Simulation summary

rhombohedral Sc2NBr2 in R-3m, #166 by rev-vdW-DF2 → V/N 18.9 Å³/atom
monoclinic zirconium triselenide in P21/m, #11 by vdW-DF-cx → total magnetic moment per atom 0.00 μB per atom
GaN: GaN with 1 In, 2 N and 1 Si added, and 2 Ga removed, in charge state +1, structure 27d2c5 by DFT (r2SCAN) → ΔE vs. initial structure -2.61 eV
cubic WK3P3 in P213, #198 by hybrid DFT (HSE06) → calculated Eg 0.71 eV